r²SCAN+rVV10 gives C₁₆H₁₆N₂O₂S in P1̄ an electrons per atom (filled shells, C 2p) of 2.7, a band centre from the valence band top (filled shells, C 2p) of -5.12 eV, an electrons per atom (filled shells, H 1s) of 0.7, a band centre from the valence band top (filled shells, H 1s) of -5.88 eV, an electrons per atom (filled shells, O 2p) of 4.4 and a band centre from the valence band top (filled shells, O 2p) of -4.29 eV.